Simulation summary

In$_{2}$Ag$_{2}$GeS$_{6}$ in Cc
functional: DFT-r2SCAN
formation energy relative to the convex hull: 0.0 meV atom⁻¹
cohesive energy: 3.45 eV atom⁻¹
D$_{calc}$: 4.54 g cm⁻³
lab value: density 4.6604 g/cm³ (monoclinic, calculated from X-ray cell, X-ray diffraction)